MoS2, sheet / WC / ionization potential: 5.97 eV
W2S3Se, sheet, +4% uniaxial strain along a shortest lattice vector, other dimensions held / DFT (LDA) (remark: doubtful) / ionization potential: 5.37 eV
HfTiS4, sheet / optB88-vdW / ionization potential: 6.45 eV
Zn2NBr, sheet, +1% biaxial strain in its plane / DFT-PBE (remark: doubtful) / ionization potential: 4.36 eV
SnBiSbSe4, sheet / DFT-PBE (remark: doubtful) / ionization potential: 5.59 eV
Bi2SeTe2, sheet / DFT-PBE (remark: doubtful) / ionization potential: 5.43 eV
GeBi2Te4, sheet / DFT-PBE (remark: doubtful) / ionization potential: 5.34 eV
InS, sheet / DFT-PBEsol / ionization potential: 5.78 eV
BiCl3, sheet, +1.6% uniaxial strain in its plane, at right angles to a shortest lattice vector / DFT (LDA) / ionization potential: 7.82 eV
PbMgO2, sheet / r²SCAN+rVV10 / ionization potential: 4.69 eV
CrSBr, sheet, -2.4% uniaxial strain in its plane, at right angles to a shortest lattice vector / DFT (r2SCAN) / ionization potential: 6.49 eV
ScBiSe2Te, sheet / DFT (r2SCAN) (remark: doubtful) / ionization potential: 5.11 eV